Computed values

r2SCAN with HSE06 band edges run on Pd3Sn on AlAs(110) (remark: this method failed its lab check) finished: Ec − EF at the interface = 1.03 eV, EF − Ev at the interface = 0.96 eV
r2SCAN+rVV10 with HSE06 band edges run on Pnma SrCO3(100) on Pnma SrCaSi(001) finished: valence band discontinuity ΔEv (positive if higher in SrCO3) = -4.62 eV, conduction band discontinuity ΔEc (positive if higher in SrCO3) = 0.94 eV
r²SCAN run on GaAs(110) with a HfN overlayer finished: interface energy = 1.24 J/m2
r2SCAN+rVV10 run on CdPSe3 homobilayer (remark: this method failed a lab check: work of separation) finished: work of separation = 0.25 J/m2
r2SCAN with hybrid band edges run on amorphous Sr0.8Nb0.2O1.3 deposited on 4H-SiC (remark: a learned potential made the glass; this method failed a lab check: barrier for electrons) finished: conduction-edge offset (Sr0.8Nb0.2O1.3 minus 4H-SiC) = -0.341 eV
r²SCAN run on diamond(110) with a Ni2Si overlayer finished: interface energy = 4.33 J/m2
r²SCAN run on chromium in silver finished: stacking-fault energy slope = 0.301 mJ/m² per at.%, stacking fault energy at zero solute concentration = 18.212 mJ/m², solute misfit volume = -0.605 Å3
r2SCAN with HSE06 band edges run on SiGe(110) with an YCu2 overlayer (remark: this method failed its lab check) finished: Ec − EF at the interface = 0.54 eV, EF − Ev at the interface = 0.49 eV
r2SCAN with HSE06 band edges run on Pt on BP(110) (remark: this method failed a lab check: a barrier's change between two contacts on one III–V crystal; this method failed a lab check: a barrier's change between two nitrides or other such compounds on Si or Ge) finished: Ec − EF at the interface = 1.24 eV, EF − Ev at the interface = 0.70 eV
r2SCAN+rVV10 run on tetragonal MoO2(100)/Ni3Se2(10-11) junction finished: work of separation = 0.46 J/m2, shortest nearest-neighbour distance across the interface = 1.98 angstrom, ΔΦ (MoO2 relative to Ni3Se2) = 1.52 eV
r2SCAN+rVV10 run on ferroelectric orthorhombic ZrO2(210)/WN(0001) junction (remark: this method missed its lab check) finished: zero-frequency relative permittivity of the film's bulk crystal in the out-of-plane direction = 22.7, bulk electronic dielectric constant of the film material normal to the interface = 5.02
r2SCAN+rVV10 with HSE06 band edges run on 1L-In2Se3-oct/1L-GeBi2Te4 (remark: unreliable, as it has next to no gap; this method failed a lab check: barrier for holes) finished: valence band discontinuity ΔEv (positive if higher in GeBi2Te4) = 1.398 eV
r2SCAN+rVV10 run on Cmcm Hf3AlN(001) on R-3m CdCl2(0001) (remark: this method failed a lab check: work of separation) finished: work of separation = 1.48 J/m2
dielectric-dependent PBE0 run on amorphous SrO on Ge (remark: a learned potential made the glass; this method failed its lab check) finished: calculated forbidden gap width of the dielectric = 4.125 eV
r2SCAN+rVV10 run on hexagonal NbN(10-10)/Nb(100) junction finished: work of separation = 3.84 J/m2, shortest nearest-neighbour distance across the interface = 2.04 angstrom, ΔΦ (NbN relative to Nb) = 1.85 eV
r2SCAN+rVV10 run on Mg(0001)/Pd3P2S8(0001) junction (remark: this method failed a lab check: work of separation) finished: work of separation = 0.66 J/m2
r²SCAN run on amorphous ScTaO4 deposited on GaAs (remark: a learned potential made the glass; this method failed its lab check) finished: insulator density = 5.611 g/cm^3, electronic contribution to the insulator's dielectric constant = 3.879
r2SCAN+rVV10 with HSE06 band edges run on BeO(10-10) with a ScPt3(100) overlayer (remark: this method failed a lab check: a barrier's change between two metals on one substrate) finished: Ec − EF at the interface = 5.12 eV, EF − Ev at the interface = 4.47 eV
r2SCAN+rVV10 run on LuPd(110)/CaZn2P2(0001) junction finished: shortest nearest-neighbour distance across the interface = 2.50 angstrom, interfacial dipole = -0.61 eV
r2SCAN with HSE06 band edges run on AlGaSb2(110) with a Ru overlayer (remark: this method failed a lab check: a barrier's change between two contacts on one III–V crystal; this method failed a lab check: a barrier's change between two nitrides or other such compounds on Si or Ge) finished: Ec − EF at the interface = 0.40 eV, EF − Ev at the interface = 0.45 eV
HSE run on Se in place of Ge or Si at the interface of Si on Si0.75Ge0.25(001), 1.66×10¹⁴ per cm² (remark: the alloy is an ordered stand-in) finished: segregation energy E_seg from the Si0.75Ge0.25 interior = 0.00 eV, segregation energy relative to bulk silicon = -0.04 eV, partition energy ΔE (in Si − in Si0.75Ge0.25) = 0.04 eV
a dielectric-dependent hybrid with spin–orbit coupling run on K0.5Ag0.5Nb0.5Sb0.5O3/KNbO3 interface, strained to SrTiO3 (001) (remark: this method failed a lab check: barrier for electrons) finished: conduction band discontinuity ΔEc (positive if higher in KNbO3) = -1.099 eV
r2SCAN+rVV10 run on PtCoO2(01-12)/TaRuSb(110) junction finished: shortest nearest-neighbour distance across the interface = 2.01 angstrom, interfacial dipole = 0.89 eV
r2SCAN+rVV10 run on Sr3V2O8(0001)/SiC2N4(111) junction finished: shortest nearest-neighbour distance across the interface = 1.78 angstrom
r2SCAN+rVV10 with HSE06 band edges run on InSb(100) grown on HfGeO4(001) finished: valence band discontinuity ΔEv (positive if higher in InSb) = 4.36 eV, conduction band discontinuity ΔEc (positive if higher in InSb) = -1.79 eV
r²SCAN run on Hf in place of Si at the interface of SiO2 on 4H-SiC(0001), 1.74×10¹⁴ per cm² (remark: a nearly equal site gives another shift; includes band bending; an idealized interface; this method failed its lab check) finished: electron potential energy step due to the dopant, SiO2 side minus SiC side = -0.65 eV
r2SCAN+rVV10 run on Cd(0001) on PdCoO2(01−12) (delafossite structure) (remark: this method failed its lab check) finished: work of separation = 1.35 J/m2, work of adhesion (limited to the metal's work of cohesion) = 0.92 J/m2, Young–Dupré contact angle = 0 °
r2SCAN+rVV10 run on TiAl3(112)/tetragonal ZrO2(100) junction (remark: this method failed a lab check: work of separation) finished: work of separation = 1.41 J/m2
r2SCAN+rVV10 with HSE06 band edges run on Ag2MoO4(110) with a ScPd3(110) overlayer (remark: this method failed a lab check: a barrier's change between two metals on one substrate) finished: Ec − EF at the interface = 1.44 eV, EF − Ev at the interface = 2.06 eV
r²SCAN run on ZnS(001) with a V3Pt overlayer finished: interface energy = 1.21 J/m2
HSE run on CuGaSe2(101) grown on CuInSe2(101) (remark: not checked against measurements) finished: valence band discontinuity ΔEv (positive if higher in CuGaSe2) = -0.08 eV, conduction band discontinuity ΔEc (positive if higher in CuGaSe2) = 0.56 eV
r2SCAN with HSE06 band edges run on Ti5Ge3 on SiGe(110) finished: Ec − EF at the interface = 0.44 eV, EF − Ev at the interface = 0.59 eV